Relaxed structures from a DFT study of MoO2(acac)2 adsorbed on Mo(321) precovered with 1.2 acac per nm²

They can include metastable forms and reference structures, such as a clean host or a free molecule. Learned potentials proposed many of the starting structures, and made any amorphous part.

A slab (C10H14Mo99O4), relaxed in rev-vdW-DF2 with the first 45 atoms held:
127
Lattice="13.6343 0 0 -5.9991 12.2436 0 0 0 30" pbc="T T F"
Mo 0 0 6
Mo 2.363 1.36 6
Mo 4.727 2.721 6
Mo 7.09 4.081 6
Mo 9.453 5.442 6
Mo -1.818 6.802 6
Mo 0.545 8.162 6
Mo 2.909 9.523 6
Mo 5.272 10.883 6
Mo 9.271 0.291 6.841
Mo 11.635 1.652 6.841
Mo 0.364 3.012 6.841
Mo 2.727 4.373 6.841
Mo 5.09 5.733 6.841
Mo 7.453 7.093 6.841
Mo -3.818 8.454 6.841
Mo -1.454 9.814 6.841
Mo 0.909 11.175 6.841
Mo 4.908 0.583 7.683
Mo 7.272 1.943 7.683
Mo 9.635 3.304 7.683
Mo -1.636 4.664 7.683
Mo 0.727 6.025 7.683
Mo 3.09 7.385 7.683
Mo 5.454 8.745 7.683
Mo 7.817 10.106 7.683
Mo -3.454 11.466 7.683
Mo 0.545 0.875 8.525
Mo 2.909 2.235 8.525
Mo 5.272 3.595 8.525
Mo 7.635 4.956 8.525
Mo 9.998 6.316 8.525
Mo -1.272 7.677 8.525
Mo 1.091 9.037 8.525
Mo 3.454 10.397 8.525
Mo 5.817 11.758 8.525
Mo 9.817 1.166 9.366
Mo 12.18 2.526 9.366
Mo 0.909 3.887 9.366
Mo 3.272 5.247 9.366
Mo 5.636 6.608 9.366
Mo 7.999 7.968 9.366
Mo -3.272 9.328 9.366
Mo -0.909 10.689 9.366
Mo 1.454 12.049 9.366
Mo 3.092 0.114 10.222
Mo 5.453 1.479 10.214
Mo 7.827 2.83 10.214
Mo 10.19 4.189 10.22
Mo -1.091 5.559 10.221
Mo 1.272 6.917 10.218
Mo 3.635 8.281 10.214
Mo 6.008 9.627 10.217
Mo -5.266 10.999 10.211
Mo 12.383 0.403 11.03
Mo 8.215 5.853 11.046
Mo -3.074 7.205 11.03
Mo 4.024 11.295 11.044
Mo 1.111 1.786 11.072
Mo 3.477 3.143 11.068
Mo 5.845 4.496 11.07
Mo -0.713 8.586 11.08
Mo 1.659 9.937 11.071
Mo 8.008 0.69 11.866
Mo 10.367 2.05 11.915
Mo -0.891 3.424 11.933
Mo 1.475 4.801 11.902
Mo 3.829 6.167 11.901
Mo 6.185 7.481 11.86
Mo 8.555 8.854 11.919
Mo -2.715 10.226 11.926
Mo -0.352 11.609 11.897
Mo 6.543 10.482 12.738
Mo 3.66 0.982 12.786
Mo 6.035 2.346 12.774
Mo 8.363 3.721 12.765
Mo 10.749 5.07 12.759
Mo -0.541 6.428 12.798
Mo 1.822 7.788 12.774
Mo 4.21 9.178 12.765
Mo -4.719 11.885 12.791
Mo 1.653 2.613 13.488
Mo 3.96 3.963 13.481
Mo 6.304 5.349 13.461
Mo -0.187 9.424 13.483
Mo 2.128 10.794 13.462
Mo 12.909 1.213 13.554
Mo 8.704 6.765 13.576
Mo -2.547 8.021 13.56
Mo 4.528 12.211 13.572
Mo 6.208 0.196 14.218
Mo 1.987 5.604 14.219
Mo 4.407 7.018 14.216
Mo 8.537 1.55 14.331
Mo 10.823 3.027 14.256
Mo -0.306 4.188 14.281
Mo 6.695 8.323 14.329
Mo -4.627 9.84 14.265
Mo -2.163 10.981 14.277
C 11.798 0.617 15.614
C 9.96 7.437 15.618
C 10.322 0.715 15.82
C 12.801 1.689 15.765
O -1.293 3.024 15.772
C 8.481 7.538 15.815
C -2.67 8.507 15.774
O -3.127 9.84 15.802
O 9.784 2.028 15.903
O 7.939 8.855 15.891
H 10.343 6.478 15.983
H 6.19 11.901 15.972
H 1.127 2.17 16.547
H 0.723 0.436 16.59
H -1.108 7.242 16.569
H -0.707 8.977 16.556
C 0.314 1.448 16.719
H 8.233 5.589 16.718
C -1.518 8.251 16.72
H 4.081 11.004 16.708
C 7.921 6.628 16.892
H 6.821 6.655 16.893
C 3.765 12.041 16.89
H 2.664 12.064 16.889
H -0.037 1.562 17.762
H -1.864 8.346 17.766
H 10.121 0.112 17.888
H 8.281 6.949 17.887

A slab (C10H14Mo99O4), relaxed in rev-vdW-DF2 with the first 45 atoms held:
127
Lattice="13.6343 0 0 -5.9991 12.2436 0 0 0 30" pbc="T T F"
Mo 0 0 6
Mo 2.363 1.36 6
Mo 4.727 2.721 6
Mo 7.09 4.081 6
Mo 9.453 5.442 6
Mo -1.818 6.802 6
Mo 0.545 8.162 6
Mo 2.909 9.523 6
Mo 5.272 10.883 6
Mo 9.271 0.291 6.841
Mo 11.635 1.652 6.841
Mo 0.364 3.012 6.841
Mo 2.727 4.373 6.841
Mo 5.09 5.733 6.841
Mo 7.453 7.093 6.841
Mo -3.818 8.454 6.841
Mo -1.454 9.814 6.841
Mo 0.909 11.175 6.841
Mo 4.908 0.583 7.683
Mo 7.272 1.943 7.683
Mo 9.635 3.304 7.683
Mo -1.636 4.664 7.683
Mo 0.727 6.025 7.683
Mo 3.09 7.385 7.683
Mo 5.454 8.745 7.683
Mo 7.817 10.106 7.683
Mo -3.454 11.466 7.683
Mo 0.545 0.875 8.525
Mo 2.909 2.235 8.525
Mo 5.272 3.595 8.525
Mo 7.635 4.956 8.525
Mo 9.998 6.316 8.525
Mo -1.272 7.677 8.525
Mo 1.091 9.037 8.525
Mo 3.454 10.397 8.525
Mo 5.817 11.758 8.525
Mo 9.817 1.166 9.366
Mo 12.18 2.526 9.366
Mo 0.909 3.887 9.366
Mo 3.272 5.247 9.366
Mo 5.636 6.608 9.366
Mo 7.999 7.968 9.366
Mo -3.272 9.328 9.366
Mo -0.909 10.689 9.366
Mo 1.454 12.049 9.366
Mo 3.092 0.114 10.222
Mo 5.453 1.479 10.213
Mo 7.827 2.83 10.214
Mo 10.19 4.189 10.22
Mo -1.091 5.559 10.221
Mo 1.272 6.917 10.218
Mo 3.635 8.281 10.214
Mo 6.008 9.627 10.217
Mo -5.266 10.999 10.211
Mo 12.383 0.403 11.03
Mo 8.215 5.853 11.046
Mo -3.074 7.205 11.03
Mo 4.024 11.295 11.044
Mo 1.111 1.786 11.072
Mo 3.477 3.143 11.068
Mo 5.844 4.496 11.07
Mo -0.713 8.586 11.08
Mo 1.659 9.937 11.071
Mo 8.008 0.69 11.866
Mo 10.366 2.05 11.916
Mo -0.891 3.424 11.933
Mo 1.474 4.801 11.902
Mo 3.829 6.167 11.901
Mo 6.185 7.481 11.861
Mo 8.556 8.854 11.92
Mo -2.715 10.226 11.926
Mo -0.352 11.609 11.897
Mo 6.543 10.482 12.738
Mo 3.659 0.982 12.786
Mo 6.035 2.346 12.774
Mo 8.363 3.721 12.765
Mo 10.749 5.07 12.759
Mo -0.541 6.428 12.799
Mo 1.822 7.788 12.774
Mo 4.21 9.178 12.765
Mo -4.719 11.886 12.791
Mo 1.653 2.614 13.488
Mo 3.96 3.963 13.482
Mo 6.304 5.349 13.461
Mo -0.186 9.424 13.483
Mo 2.128 10.793 13.462
Mo 12.909 1.213 13.554
Mo 8.705 6.764 13.577
Mo -2.547 8.022 13.559
Mo 4.528 12.21 13.572
Mo 6.209 0.197 14.218
Mo 1.987 5.604 14.219
Mo 4.407 7.018 14.216
Mo 8.536 1.549 14.331
Mo 10.822 3.028 14.256
Mo -0.307 4.189 14.281
Mo 6.697 8.321 14.33
Mo -4.626 9.84 14.265
Mo -2.163 10.981 14.277
C 11.797 0.617 15.614
C 9.96 7.438 15.618
C 10.321 0.715 15.82
C 12.8 1.69 15.765
O -1.294 3.024 15.773
C 8.482 7.539 15.816
C -2.669 8.507 15.773
O -3.126 9.841 15.802
O 9.782 2.028 15.902
O 7.94 8.856 15.891
H 10.344 6.478 15.982
H 6.189 11.902 15.972
H 1.127 2.166 16.549
H 0.714 0.434 16.598
H -1.11 7.242 16.572
H -0.705 8.976 16.553
C 0.31 1.448 16.722
H 8.24 5.592 16.725
C -1.518 8.252 16.72
H 4.082 11.003 16.707
C 7.924 6.631 16.896
H 6.824 6.654 16.896
C 3.767 12.04 16.891
H 2.666 12.064 16.892
H -0.043 1.568 17.763
H -1.863 8.351 17.766
H 10.124 0.111 17.888
H 8.281 6.957 17.89

A slab (C10H14Mo99O4), relaxed in rev-vdW-DF2 with the first 45 atoms held:
127
Lattice="13.6343 0 0 -5.9991 12.2436 0 0 0 30" pbc="T T F"
Mo 0 0 6
Mo 2.363 1.36 6
Mo 4.727 2.721 6
Mo 7.09 4.081 6
Mo 9.453 5.442 6
Mo -1.818 6.802 6
Mo 0.545 8.162 6
Mo 2.909 9.523 6
Mo 5.272 10.883 6
Mo 9.271 0.291 6.841
Mo 11.635 1.652 6.841
Mo 0.364 3.012 6.841
Mo 2.727 4.373 6.841
Mo 5.09 5.733 6.841
Mo 7.453 7.093 6.841
Mo -3.818 8.454 6.841
Mo -1.454 9.814 6.841
Mo 0.909 11.175 6.841
Mo 4.908 0.583 7.683
Mo 7.272 1.943 7.683
Mo 9.635 3.304 7.683
Mo -1.636 4.664 7.683
Mo 0.727 6.025 7.683
Mo 3.09 7.385 7.683
Mo 5.454 8.745 7.683
Mo 7.817 10.106 7.683
Mo -3.454 11.466 7.683
Mo 0.545 0.875 8.525
Mo 2.909 2.235 8.525
Mo 5.272 3.595 8.525
Mo 7.635 4.956 8.525
Mo 9.998 6.316 8.525
Mo -1.272 7.677 8.525
Mo 1.091 9.037 8.525
Mo 3.454 10.397 8.525
Mo 5.817 11.758 8.525
Mo 9.817 1.166 9.366
Mo 12.18 2.526 9.366
Mo 0.909 3.887 9.366
Mo 3.272 5.247 9.366
Mo 5.636 6.608 9.366
Mo 7.999 7.968 9.366
Mo -3.272 9.328 9.366
Mo -0.909 10.689 9.366
Mo 1.454 12.049 9.366
Mo 3.093 0.117 10.215
Mo 5.454 1.474 10.221
Mo 7.824 2.829 10.222
Mo 10.187 4.192 10.223
Mo -1.085 5.546 10.219
Mo 1.272 6.922 10.217
Mo 3.636 8.283 10.219
Mo 6 9.644 10.216
Mo -5.262 10.992 10.216
Mo -3.061 7.207 11.045
Mo -0.715 8.554 11.032
Mo 12.39 0.424 11.067
Mo 1.129 1.778 11.066
Mo 3.486 3.141 11.065
Mo 5.848 4.505 11.071
Mo 8.214 5.857 11.074
Mo 1.644 9.942 11.084
Mo 4.018 11.307 11.072
Mo 7.979 0.694 11.881
Mo 10.367 2.066 11.923
Mo -0.884 3.429 11.898
Mo 1.48 4.792 11.902
Mo 3.837 6.155 11.902
Mo 6.192 7.523 11.9
Mo 8.553 8.84 11.869
Mo -2.721 10.211 11.921
Mo -0.383 11.566 11.889
Mo 3.674 0.982 12.795
Mo 6.03 2.318 12.775
Mo 8.364 3.671 12.773
Mo 10.746 5.074 12.785
Mo -0.534 6.416 12.756
Mo 1.812 7.801 12.78
Mo 4.188 9.151 12.771
Mo 6.575 10.504 12.765
Mo -4.716 11.835 12.77
Mo 12.872 1.245 13.483
Mo 1.607 2.594 13.484
Mo 3.982 3.954 13.475
Mo 6.317 5.315 13.478
Mo 8.671 6.701 13.457
Mo -0.191 9.406 13.549
Mo 2.171 10.832 13.465
Mo 4.503 12.149 13.463
Mo -2.559 8.12 13.565
Mo -0.342 4.239 14.234
Mo 2.016 5.591 14.22
Mo 4.345 6.949 14.215
Mo 6.746 8.353 14.22
Mo 10.981 2.925 14.274
Mo -4.584 9.688 14.329
Mo -2.238 11.2 14.293
Mo 6.207 0.118 14.358
Mo 8.534 1.573 14.373
C -1.288 8.761 15.616
C -2.763 8.84 15.802
C -0.303 9.848 15.763
O 7.218 1.239 15.939
O 9.659 2.528 15.9
O -3.323 10.147 15.889
O -0.799 11.169 15.858
H -0.886 7.799 15.952
H 1.308 8.604 16.496
H 1.67 10.345 16.512
H -2.97 6.883 16.678
C 0.876 9.598 16.678
H 9.212 7.9 16.834
C -3.321 7.909 16.86
C 9.356 2.851 17.14
C 7.124 1.713 17.161
H 5.011 1.877 17.284
H 10.55 4.606 17.271
C 8.152 2.469 17.735
H 0.554 9.662 17.736
C 10.378 3.678 17.843
H 5.644 0.344 17.881
C 5.84 1.427 17.861
H 11.342 3.143 17.869
H -2.994 8.23 17.866
H 7.988 2.81 18.757
H 5.833 1.831 18.879
H 10.072 3.929 18.865

A slab (C10H14Mo99O4), relaxed in rev-vdW-DF2 with the first 45 atoms held:
127
Lattice="13.6343 0 0 -5.9991 12.2436 0 0 0 30" pbc="T T F"
Mo 0 0 6
Mo 2.363 1.36 6
Mo 4.727 2.721 6
Mo 7.09 4.081 6
Mo 9.453 5.442 6
Mo -1.818 6.802 6
Mo 0.545 8.162 6
Mo 2.909 9.523 6
Mo 5.272 10.883 6
Mo 9.271 0.291 6.841
Mo 11.635 1.652 6.841
Mo 0.364 3.012 6.841
Mo 2.727 4.373 6.841
Mo 5.09 5.733 6.841
Mo 7.453 7.093 6.841
Mo -3.818 8.454 6.841
Mo -1.454 9.814 6.841
Mo 0.909 11.175 6.841
Mo 4.908 0.583 7.683
Mo 7.272 1.943 7.683
Mo 9.635 3.304 7.683
Mo -1.636 4.664 7.683
Mo 0.727 6.025 7.683
Mo 3.09 7.385 7.683
Mo 5.454 8.745 7.683
Mo 7.817 10.106 7.683
Mo -3.454 11.466 7.683
Mo 0.545 0.875 8.525
Mo 2.909 2.235 8.525
Mo 5.272 3.595 8.525
Mo 7.635 4.956 8.525
Mo 9.998 6.316 8.525
Mo -1.272 7.677 8.525
Mo 1.091 9.037 8.525
Mo 3.454 10.397 8.525
Mo 5.817 11.758 8.525
Mo 9.817 1.166 9.366
Mo 12.18 2.526 9.366
Mo 0.909 3.887 9.366
Mo 3.272 5.247 9.366
Mo 5.636 6.608 9.366
Mo 7.999 7.968 9.366
Mo -3.272 9.328 9.366
Mo -0.909 10.689 9.366
Mo 1.454 12.049 9.366
Mo 3.093 0.117 10.215
Mo 5.454 1.474 10.221
Mo 7.824 2.829 10.222
Mo 10.187 4.192 10.223
Mo -1.085 5.546 10.219
Mo 1.272 6.922 10.217
Mo 3.636 8.283 10.219
Mo 6 9.644 10.216
Mo -5.262 10.992 10.216
Mo -3.061 7.207 11.045
Mo -0.715 8.554 11.032
Mo 12.39 0.424 11.067
Mo 1.129 1.778 11.066
Mo 3.486 3.141 11.065
Mo 5.848 4.505 11.071
Mo 8.214 5.857 11.074
Mo 1.644 9.942 11.083
Mo 4.018 11.307 11.072
Mo 7.979 0.694 11.881
Mo 10.367 2.066 11.923
Mo -0.884 3.429 11.898
Mo 1.48 4.792 11.902
Mo 3.837 6.155 11.902
Mo 6.192 7.523 11.9
Mo 8.553 8.84 11.869
Mo -2.721 10.211 11.921
Mo -0.383 11.566 11.889
Mo 3.674 0.982 12.795
Mo 6.03 2.318 12.775
Mo 8.364 3.671 12.773
Mo 10.746 5.074 12.785
Mo -0.534 6.416 12.756
Mo 1.812 7.801 12.78
Mo 4.188 9.151 12.771
Mo 6.575 10.504 12.765
Mo -4.717 11.835 12.77
Mo 12.872 1.246 13.483
Mo 1.607 2.594 13.484
Mo 3.982 3.954 13.475
Mo 6.317 5.315 13.478
Mo 8.671 6.701 13.457
Mo -0.191 9.406 13.549
Mo 2.171 10.832 13.465
Mo 4.503 12.149 13.464
Mo -2.559 8.119 13.565
Mo -0.342 4.239 14.234
Mo 2.016 5.591 14.22
Mo 4.345 6.949 14.215
Mo 6.746 8.353 14.22
Mo 10.981 2.926 14.274
Mo -4.584 9.688 14.329
Mo -2.238 11.2 14.293
Mo 6.207 0.117 14.358
Mo 8.534 1.573 14.373
C -1.288 8.761 15.616
C -2.763 8.84 15.801
C -0.303 9.848 15.763
O 7.218 1.239 15.939
O 9.657 2.53 15.9
O -3.323 10.148 15.889
O -0.799 11.169 15.858
H -0.886 7.799 15.952
H 1.308 8.604 16.494
H 1.67 10.345 16.511
H -2.97 6.883 16.678
C 0.876 9.598 16.677
H 9.213 7.9 16.834
C -3.321 7.909 16.86
C 9.351 2.858 17.137
C 7.121 1.717 17.159
H 5.007 1.881 17.28
H 10.536 4.619 17.265
C 8.146 2.477 17.732
H 0.554 9.662 17.735
C 10.37 3.69 17.839
H 5.64 0.348 17.879
C 5.836 1.431 17.858
H 11.336 3.161 17.865
H -2.994 8.231 17.866
H 7.98 2.821 18.752
H 5.827 1.837 18.875
H 10.063 3.942 18.86

A slab (C20H28Mo100O10), relaxed in rev-vdW-DF2 with the first 45 atoms held:
158
Lattice="13.6343 0 0 -5.9991 12.2436 0 0 0 27.5" pbc="T T F"
Mo 0 0 6
Mo 2.363 1.36 6
Mo 4.727 2.721 6
Mo 7.09 4.081 6
Mo 9.453 5.442 6
Mo -1.818 6.802 6
Mo 0.545 8.162 6
Mo 2.909 9.523 6
Mo 5.272 10.883 6
Mo 9.271 0.291 6.841
Mo 11.635 1.652 6.841
Mo 0.364 3.012 6.841
Mo 2.727 4.373 6.841
Mo 5.09 5.733 6.841
Mo 7.453 7.093 6.841
Mo -3.818 8.454 6.841
Mo -1.454 9.814 6.841
Mo 0.909 11.175 6.841
Mo 4.908 0.583 7.683
Mo 7.272 1.943 7.683
Mo 9.635 3.304 7.683
Mo -1.636 4.664 7.683
Mo 0.727 6.025 7.683
Mo 3.09 7.385 7.683
Mo 5.454 8.745 7.683
Mo 7.817 10.106 7.683
Mo -3.454 11.466 7.683
Mo 0.545 0.875 8.525
Mo 2.909 2.235 8.525
Mo 5.272 3.595 8.525
Mo 7.635 4.956 8.525
Mo 9.998 6.316 8.525
Mo -1.272 7.677 8.525
Mo 1.091 9.037 8.525
Mo 3.454 10.397 8.525
Mo 5.817 11.758 8.525
Mo 9.817 1.166 9.366
Mo 12.18 2.526 9.366
Mo 0.909 3.887 9.366
Mo 3.272 5.247 9.366
Mo 5.636 6.608 9.366
Mo 7.999 7.968 9.366
Mo -3.272 9.328 9.366
Mo -0.909 10.689 9.366
Mo 1.454 12.049 9.366
Mo 3.082 0.117 10.215
Mo 5.447 1.47 10.216
Mo 7.822 2.829 10.22
Mo 10.168 4.2 10.214
Mo -1.099 5.557 10.211
Mo 1.275 6.924 10.226
Mo 3.632 8.294 10.227
Mo 5.999 9.641 10.21
Mo -5.283 10.994 10.231
Mo 12.393 0.427 11.084
Mo 1.112 1.78 11.072
Mo 3.483 3.144 11.061
Mo 5.851 4.491 11.054
Mo 8.215 5.856 11.066
Mo -3.063 7.227 11.067
Mo -0.694 8.59 11.059
Mo 1.669 9.948 11.075
Mo 4.042 11.309 11.095
Mo -0.923 3.444 11.824
Mo 6.176 7.492 11.83
Mo 7.974 0.686 11.882
Mo 10.366 2.052 11.932
Mo 1.433 4.776 11.884
Mo 3.813 6.136 11.902
Mo 8.508 8.828 11.887
Mo -2.737 10.216 11.904
Mo -0.394 11.574 11.867
Mo -4.634 11.852 12.738
Mo 3.678 0.981 12.793
Mo 6.023 2.316 12.761
Mo 8.379 3.663 12.765
Mo 10.766 5.031 12.783
Mo -0.545 6.416 12.755
Mo 1.814 7.756 12.771
Mo 4.235 9.096 12.766
Mo 6.587 10.468 12.839
Mo 1.587 2.678 13.443
Mo 3.98 3.975 13.432
Mo 6.341 5.347 13.449
Mo 12.926 1.315 13.526
Mo 8.698 6.697 13.469
Mo -2.534 8.044 13.451
Mo -0.243 9.442 13.452
Mo 2.139 10.802 13.453
Mo 4.44 12.142 13.529
Mo 6.173 0.218 14.326
Mo 11.02 2.933 14.296
Mo -0.396 4.288 14.335
Mo 4.426 6.944 14.263
Mo -4.505 9.694 14.317
Mo 8.524 1.563 14.365
Mo 1.968 5.638 14.35
Mo 6.68 8.242 14.444
Mo -2.193 11.147 14.37
O 6.305 11.831 14.443
O 9.798 2.259 15.919
O 0.627 5.32 15.933
O 3.17 6.456 15.894
Mo 7.121 10.617 15.907
O 7.266 1.056 15.981
H 1.605 2.585 15.99
O 0.514 0.212 16.16
O 5.008 10.904 16.203
O 6.579 8.75 16.252
O -4.62 9.838 16.34
C -3.33 10.387 16.33
H 2.446 11.053 16.336
H 2.797 9.327 16.358
C 1.736 0.499 16.477
C -3.197 11.82 16.513
C 1.981 1.938 16.816
H -2.497 8.447 16.769
H -1.318 9.776 16.875
H 3.044 2.161 16.975
C 2.874 10.252 16.962
H -2.283 12.177 16.991
C -2.364 9.493 17.081
C 9.817 1.927 17.198
C 0.615 5.78 17.172
H -1.506 6.004 17.229
C 3.006 6.538 17.2
C 4.326 10.524 17.225
C 7.462 1.068 17.288
H 11.876 1.414 17.402
H 4.755 7.749 17.529
H 1.395 2.224 17.706
H 11.506 3.111 17.729
H 0.012 11.815 17.745
C 1.759 6.296 17.785
C 8.684 1.437 17.852
C 11.134 2.085 17.875
C -0.689 5.66 17.886
H 4.943 6.044 17.916
H 2.283 10.133 17.881
H 5.438 1.237 17.959
C 4.23 6.887 17.972
O 7.166 10.735 18.029
C 6.311 0.576 18.098
H -0.895 4.605 18.129
H -2.544 9.574 18.17
C 4.857 10.355 18.512
H -0.696 6.241 18.817
H 1.674 6.522 18.849
H 8.778 1.292 18.929
H 11.075 1.859 18.947
C 6.206 10.546 18.853
H 4.003 7.089 19.027
H 6.551 0.53 19.167
H 4.16 10.117 19.315
C 6.618 10.54 20.303
H 7.355 9.74 20.465
H 7.119 11.491 20.541
H 5.767 10.398 20.98

A slab (C20H28Mo100O10), relaxed in rev-vdW-DF2 with the first 45 atoms held:
158
Lattice="13.6343 0 0 -5.9991 12.2436 0 0 0 27.5" pbc="T T F"
Mo 0 0 6
Mo 2.363 1.36 6
Mo 4.727 2.721 6
Mo 7.09 4.081 6
Mo 9.453 5.442 6
Mo -1.818 6.802 6
Mo 0.545 8.162 6
Mo 2.909 9.523 6
Mo 5.272 10.883 6
Mo 9.271 0.291 6.841
Mo 11.635 1.652 6.841
Mo 0.364 3.012 6.841
Mo 2.727 4.373 6.841
Mo 5.09 5.733 6.841
Mo 7.453 7.093 6.841
Mo -3.818 8.454 6.841
Mo -1.454 9.814 6.841
Mo 0.909 11.175 6.841
Mo 4.908 0.583 7.683
Mo 7.272 1.943 7.683
Mo 9.635 3.304 7.683
Mo -1.636 4.664 7.683
Mo 0.727 6.025 7.683
Mo 3.09 7.385 7.683
Mo 5.454 8.745 7.683
Mo 7.817 10.106 7.683
Mo -3.454 11.466 7.683
Mo 0.545 0.875 8.525
Mo 2.909 2.235 8.525
Mo 5.272 3.595 8.525
Mo 7.635 4.956 8.525
Mo 9.998 6.316 8.525
Mo -1.272 7.677 8.525
Mo 1.091 9.037 8.525
Mo 3.454 10.397 8.525
Mo 5.817 11.758 8.525
Mo 9.817 1.166 9.366
Mo 12.18 2.526 9.366
Mo 0.909 3.887 9.366
Mo 3.272 5.247 9.366
Mo 5.636 6.608 9.366
Mo 7.999 7.968 9.366
Mo -3.272 9.328 9.366
Mo -0.909 10.689 9.366
Mo 1.454 12.049 9.366
Mo 3.083 0.113 10.217
Mo 5.447 1.468 10.215
Mo 7.823 2.827 10.218
Mo 10.175 4.2 10.205
Mo -1.095 5.558 10.211
Mo 1.276 6.924 10.227
Mo 3.631 8.294 10.229
Mo 5.997 9.642 10.211
Mo -5.283 10.993 10.231
Mo 5.848 4.491 11.049
Mo 12.391 0.425 11.092
Mo 1.111 1.778 11.072
Mo 3.482 3.141 11.062
Mo 8.216 5.856 11.059
Mo -3.059 7.228 11.064
Mo -0.693 8.591 11.063
Mo 1.669 9.949 11.078
Mo 4.043 11.311 11.1
Mo -0.918 3.439 11.828
Mo 6.173 7.489 11.828
Mo 7.98 0.684 11.88
Mo 10.377 2.051 11.931
Mo 1.433 4.778 11.885
Mo 3.809 6.136 11.902
Mo 8.507 8.83 11.883
Mo -2.734 10.213 11.905
Mo -0.39 11.571 11.873
Mo 8.369 3.662 12.736
Mo -4.637 11.855 12.741
Mo 3.676 0.976 12.795
Mo 6.022 2.313 12.755
Mo 10.768 5.033 12.776
Mo -0.536 6.414 12.764
Mo 1.817 7.764 12.773
Mo 4.232 9.101 12.768
Mo 6.583 10.466 12.842
Mo 1.589 2.661 13.442
Mo 3.974 3.969 13.431
Mo 6.337 5.338 13.444
Mo -2.535 8.04 13.449
Mo 12.928 1.3 13.531
Mo 8.698 6.691 13.46
Mo -0.239 9.445 13.459
Mo 2.136 10.813 13.463
Mo 4.443 12.161 13.557
Mo 6.177 0.237 14.327
Mo 10.985 2.991 14.288
Mo -0.388 4.268 14.333
Mo 4.419 6.94 14.261
Mo -4.509 9.685 14.308
Mo 8.548 1.556 14.356
Mo 1.966 5.63 14.353
Mo 6.681 8.229 14.432
Mo -2.199 11.139 14.373
O 6.302 11.809 14.455
O 9.518 2.805 15.82
O 7.181 1.277 15.95
O 3.202 6.399 15.902
Mo 7.107 10.572 15.93
H 1.869 2.518 16.037
O 0.713 5.16 15.974
O 0.48 0.138 16.201
H 9.508 5.486 16.246
O 6.58 8.698 16.25
H 2.653 9.703 16.209
O -4.619 9.789 16.33
C -3.336 10.361 16.322
O 5.019 10.89 16.252
C 1.686 0.443 16.559
C -3.227 11.789 16.56
H 4.791 2.002 16.737
H -2.447 8.428 16.707
H 2.466 11.385 16.729
C 8.95 3.518 16.775
C 6.887 2.104 16.94
H -1.311 9.79 16.859
C 1.867 1.876 16.951
C -2.349 9.469 17.048
C 2.853 10.403 17.045
C 9.622 4.796 17.113
H -2.322 12.134 17.059
H 10.704 4.647 17.235
C 3.2 6.202 17.205
C 7.719 3.153 17.327
C 0.883 5.242 17.281
C 4.335 10.482 17.263
C 5.543 1.893 17.541
H 2.803 2.058 17.49
H 5.271 5.841 17.505
H 1.012 2.199 17.56
H -0.695 3.863 17.71
H 4.828 7.536 17.654
H 5.45 0.867 17.939
C 2.072 5.697 17.858
C 4.483 6.515 17.893
H 2.31 10.065 17.938
H 9.195 5.272 18.004
H -1.087 5.563 18.032
O 7.181 10.595 18.048
H 7.343 3.794 18.124
C -0.284 4.809 18.102
H -2.535 9.515 18.139
H 5.329 2.612 18.342
C 4.881 10.151 18.512
H 2.129 5.642 18.946
C 6.234 10.303 18.856
H 4.405 6.396 18.981
H -0.016 4.686 19.159
H 4.188 9.863 19.301
C 6.664 10.136 20.291
H 7.394 9.314 20.352
H 7.179 11.048 20.626
H 5.821 9.927 20.96
